DFT results

HSE06 predicts that an As atom (bonded to 4 In at 2.67 to 2.91 Å; 1.7 Å into the InAs from the interface) in a stack of In-terminated InAs(001) capped with Al2O3 (remark: one small model of the interface) has a ground-state intrinsic atomic orbital charge q_IAO of As of -0.28 e.

HSE06 gives an As atom (bonded to 4 In at 2.63 to 2.65 Å; 8.2 Å into the InAs from the interface) in a stack of In-terminated InAs(001) capped with HfO2 (remark: one small model of the interface) a ground-state intrinsic atomic orbital charge q_IAO of As of -0.26 e.

HSE06 gives an added As atom (bonded to 3 Si at 2.42 to 2.46 Å; 0.6 Å into the Si0.75Ge0.25 from the interface) at a Si dangling bond (backed by three Si) with As in place of the Si (charge 0; 0.6 Å into the Si0.75Ge0.25 from the interface) in a stack of SiO2 on the (001) surface of Si0.75Ge0.25 constrained in plane to the silicon lattice (remark: one small model of the interface; the alloy is an ordered stand-in) a ground-state intrinsic atomic orbital charge q_IAO of As of -0.16 e.